According to r2SCAN, TaPt$_{5}$(100) (space group Cmmm) (9.8 Å film) has a work function of 5.16 eV. At the r²SCAN+rVV10 level, the (100) surface of V2MoO6 (space group P42/mnm) (7.0 Å film) shows a work function of 5.93 eV. At the HISS level, the (100) surface of MoAl4 (space group I4/m) (9.8 Å film) shows a work function of 4.71 eV. At the LDA level, AgAl$_{5}$(10-10) (space group P-3m1) (5.0 Å film) shows a work function of 4.36 eV. At the r2SCAN level, YFe$_{2}$Ge$_{2}$(100) (space group I4/mmm) (7.9 Å film) (remark: doubtful) shows a work function of 4.19 eV. At the LDA level, the (010) surface of Ag5Al (space group Cmmm) (12.1 Å film) shows a work function of 4.64 eV. At the OFR2 level, a free-standing 2D crystal of Hf$_{2}$PSe$_{2}$ (space group R-3m) (2 layers) (remark: doubtful) shows a work function of 5.05 eV. According to r²SCAN+rVV10+SOC, the (100) surface of Nb3Ru4Cu (space group I4/mmm) (11.0 Å film) has a work function of 4.65 eV. According to r2SCAN, V$_{2}$Pd$_{3}$(110) (space group I4/mmm) (7.6 Å film) (remark: doubtful: the cells may be in different spin or electronic states, so their differences needn't come from the stated change) has a work function of 4.24 eV. At the r²SCAN+SOC level, LaIr$_{2}$GeSi(100) (space group I4mm) (16.5 Å film) shows a work function of 4.16 eV. According to PBEsol, ZrAu$_{2}$(110) (space group I4/mmm) (10.0 Å film) has a work function of 4.46 eV. At the r2SCAN level, the (10-10) surface of La6AlSb2 (space group P-62m) (22.0 Å film) shows a work function of 2.78 eV. At the HISS level, a thin (110)-oriented layer of Ir$_{2}$ZnAl (about 13 Å thick, with Cu for the outermost Ir) shows a work function of 4.75 eV. According to PBEsol, SrMg$_{2}$PtIn(100) (space group I4mm) (13.1 Å film) has a work function of 3.36 eV. At the HISS level, D019 trititanium aluminide(10-11) (16.8 Å film) shows a work function of 3.93 eV. According to r2SCAN, Be$_{6}$NiZn(11-20) (space group R-3m) (3.7 Å film) has a work function of 4.97 eV. At the r2SCAN level, a thin (10-10)-oriented layer of BaGa$_{5}$ (about 8 Å thick) shows a work function of 4.02 eV. At the HSE06 level, the (10-10) surface of Nb4V2C3 (space group P31m) (9.1 Å film) shows a work function of 3.28 eV. At the r²SCAN+rVV10+SOC level, VW$_{2}$(001) (space group I4/mmm) (9.2 Å film) shows a work function of 4.36 eV. At the r2SCAN level, a thin (110)-oriented layer of SrFeN$_{2}$ (about 9 Å thick (on the ordered crystal's own axes), with P for the outermost N) shows a work function of 3.14 eV. According to HSE06, Pd$_{3}$Au$_{4}$(010) (space group Immm) (3.9 Å film) has a work function of 5.05 eV. At the r2SCAN level, Ta$_{2}$MoCo(110) (space group P4/mmm) (6.7 Å film) shows a work function of 4.62 eV. According to HISS, Ag$_{2}$ZnF$_{5}$(001) (space group Cmcm) (5.3 Å film) has a work function of 7.63 eV. According to WC, the (10-10) surface of Zr2V3Pt (space group P63/mmc) (8.8 Å film) has a work function of 3.06 eV.